When Li₅CsS₃ (P4/nmm, No. 129) is calculated with r²SCAN, the magnetization M is 0.00 Bohr magnetons per atom. We ran GGA-PBEsol on A15 AuZr₃ and found that its formation enthalpy is -0.40 eV atom⁻¹. When PdGa2S4 (I4/m) is calculated with r2SCAN+rVV10, the magnetization M is 0.00 Bohr magnetons per atom. We ran r2SCAN+rVV10 on BaZnAlF7 (I4mm) and found that its volume per atom is 11.9 Å³/atom. We ran r²SCAN on NiRb₃O₃ (Amm2, No. 38) and found that its density is 4.14 g/cm3, its energy above the convex hull of competing phases is 45 meV atom⁻¹ and its cohesive energy Ec is 3.45 eV atom⁻¹. We ran r2SCAN+U on FeNa₄OF₄ (P2₁/m, No. 11) and found that its formation enthalpy is -2.59 eV atom⁻¹. When KIr4As3 (P4/mmm) (no spin) is calculated with r²SCAN, the formation enthalpy is -0.29 eV atom⁻¹. We ran r2SCAN+U on MoHfPb₂O₆ (P1̄, No. 2) and found that its formation enthalpy is -2.28 eV atom⁻¹. When Cu3PS4 (I-42m) is calculated with r2SCAN+rVV10, the magnetization M is 0.00 Bohr magnetons per atom. We ran r²SCAN on CoCs₃O₄ (I4̄2m, No. 121) and found that its calculated smallest valence-to-conduction band separation at the same k-point is 1.11 eV. When ordered Rb₀.₈K₀.₂Au (I4/m, No. 87) is calculated with GGA-PBE, the magnetization M is 0.00 Bohr magnetons per atom. When ordered Hf₀.₇₅Ti₀.₂₅O (P6̄m2, No. 187) is calculated with r²SCAN, the magnetization M is 0.00 Bohr magnetons per atom. We ran r²SCAN on Cu₂AsO₄ (I4̄2m, No. 121) and found that its volume per atom is 12.4 Å³/atom. We ran GGA-PBE on BeP₂N₄ (P2₁/m, No. 11) and found that its calculated band gap is 2.49 eV. We ran GGA-PBE on cubic CsSrCl3 (Pm-3m) and found that its volume per atom is 37.5 Å³/atom. When stannite InMn₂CuSe₄ is calculated with GGA-PBE, the magnetization M is 0.00 Bohr magnetons per atom.